DFT results

C16H12N8Te2 (P-1, No. 2) was studied in HSE06+D3, where its calculated direct gap Eg,dir equals 2.784 eV.

C4 Ge2 Pb3 Sn3 (Pmm2, No. 25) (under uniaxial strain of -3% in the [100] direction) was studied in r2SCAN meta-GGA, where its calculated E_gap equals 0.00 eV.

Mn3NP (Cmcm) (spins ferromagnetic) was studied in r2SCAN meta-GGA, where its near-Fermi-level density of states (DOS, window half-width ≈ 0.4 eV) equals 0.572 states/eV per atom, its spin polarisation near the Fermi level equals 12.02 % and its highest spin magnetic moment among all atomic sites equals 2.836 μB.

Within revM11, C10H6F6N2O2 (P-1, No. 2) is found to have a calculated E_gap of 9.30 eV.